Formula & Symmetry & System & Theory & Result \\
\hline
Pt2Pd8Sn & C2/m & - & r2SCAN+rVV10 & average DOS within approximately ±0.4 eV of the Fermi level 1.090 states/eV per atom \\
FeRh4ZnIn2 & P4/mmm & neutral missing In atom (site 1 of 2), 32-atom cell & r2SCAN & average DOS within approximately ±0.4 eV of the Fermi level 0.378 states/eV per atom; spin polarization ratio near the Fermi energy -15.17 %; net spin magnetization integrated over the cell 18.98 Bohr magnetons; maximum local spin moment 3.539 Bohr magnetons \\
HfCoAl5 & P4/mmm & neutral Al-on-Hf antisite, 28-atom cell & WC & average DOS within approximately ±0.4 eV of the Fermi level 0.370 states/eV per atom \\
Mo3RuFe8 & P3m1 & - & r2SCAN+rVV10 & average DOS within approximately ±0.4 eV of the Fermi level 0.902 states/eV per atom; spin polarization ratio near the Fermi energy -22.87 %; maximum local spin moment 2.777 Bohr magnetons \\
MgMnRh2 & P4/mmm & - & optB88-vdW & average DOS within approximately ±0.4 eV of the Fermi level 0.666 states/eV per atom; maximum local spin moment 3.286 Bohr magnetons \\
Zn3PbSe4 & Pm-3m & - & optB88-vdW & average DOS within approximately ±0.4 eV of the Fermi level 0.179 states/eV per atom \\
HfCuAl5 & P4/mmm & neutral B interstitial defect, 28-atom cell & r2SCAN+SOC & average DOS within approximately ±0.4 eV of the Fermi level 0.385 states/eV per atom \\
V3Mo5N8 & P-3m1 & Cl substitutional on N (next to 3 Mo and 3 V), 1 in 16 & r2SCAN & average DOS within approximately ±0.4 eV of the Fermi level 0.429 states/eV per atom \\
ZrVSe4 & P2/m & As substitutional on Se (next to 1 V and 2 Zr), 12.5% As & r2SCAN+D3(BJ) & average DOS within approximately ±0.4 eV of the Fermi level 0.405 states/eV per atom; spin polarization ratio near the Fermi energy 50.87 %; net spin magnetization integrated over the cell 1.446 Bohr magnetons; maximum local spin moment 1.469 Bohr magnetons \\
MnCo6P4 & P-6m2 & Ni substitutional on Co (11-fold site), 16.7% Ni & WC & average DOS within approximately ±0.4 eV of the Fermi level 0.558 states/eV per atom; spin polarization ratio near the Fermi energy -26.66 %; net spin magnetization integrated over the cell 3.737 Bohr magnetons; maximum local spin moment 3.426 Bohr magnetons \\
Zr2PS2 & R-3m & I substitutional on S, 1 in 14 & r2SCAN+D3(BJ) & average DOS within approximately ±0.4 eV of the Fermi level 0.322 states/eV per atom \\
BaSr2Pd & Cmcm & Hf substituting for Sr, 1 in 12 & LDA & average DOS within approximately ±0.4 eV of the Fermi level 0.772 states/eV per atom \\
Ru2Co5Cu5 & P3m1 & Au substitutional on Co (site 5 of 5), 6.67% Au & r2SCAN+rVV10 & average DOS within approximately ±0.4 eV of the Fermi level 0.677 states/eV per atom; spin polarization ratio near the Fermi energy -17.82 %; net spin magnetization integrated over the cell 26.44 Bohr magnetons; maximum local spin moment 1.956 Bohr magnetons \\
Y4SiSeS2 & P2/m & Zr substituting for Y (next to 3 S, 1 Se and 2 Si), 1 in 16 & r2SCAN+SOC & average DOS within approximately ±0.4 eV of the Fermi level 0.334 states/eV per atom \\
Hf2InN & P6_3/mmc & Zr substitutional on Hf, 1 in 16 & vdW-DF2 & average DOS within approximately ±0.4 eV of the Fermi level 0.362 states/eV per atom \\
Ti3TaC2 & P6_3/mmc & - & HSE06 & average DOS within approximately ±0.4 eV of the Fermi level 0.453 states/eV per atom \\
Y4SnPTe2 & P2/m & - & HSE06 & average DOS within approximately ±0.4 eV of the Fermi level 0.257 states/eV per atom \\
SiSn & Fmmm & - & PBEsol & average DOS within approximately ±0.4 eV of the Fermi level 0.158 states/eV per atom \\
Zr4Sn & Imma & - & r2SCAN & average DOS within approximately ±0.4 eV of the Fermi level 1.067 states/eV per atom \\
Ag4Sn2Se5 & C2/m & Sb substitutional on Sn, 1 in 6 & HSE06 & average DOS within approximately ±0.4 eV of the Fermi level 0.363 states/eV per atom \\
HfB12 & Fm-3m & Ga substitutional on B, 8.33% Ga & r2SCAN+rVV10+SOC & average DOS within approximately ±0.4 eV of the Fermi level 0.115 states/eV per atom \\
Ba3LaAu4 & P4/mmm & neutral Au-on-La antisite, 32-atom cell & PBEsol & average DOS within approximately ±0.4 eV of the Fermi level 0.726 states/eV per atom \\
Pd5InSe & P4/mmm & Sn substituting for In, 1 in 4 & optB86b-vdW & average DOS within approximately ±0.4 eV of the Fermi level 0.477 states/eV per atom \\
BiSbAs2 & Pm & neutral missing As atom (next to 2 Bi and 4 Sb), 32-atom cell & r2SCAN+SOC & average DOS within approximately ±0.4 eV of the Fermi level 0.224 states/eV per atom \\